Simulation summary

| Formula | Symmetry | Functional | ΔHf [eV per atom] |
|---|---|---|---|
| Sr9Cu2Zn4O14 (strontium copper zinc oxide) | C2/m | HSE06 | -2.21 |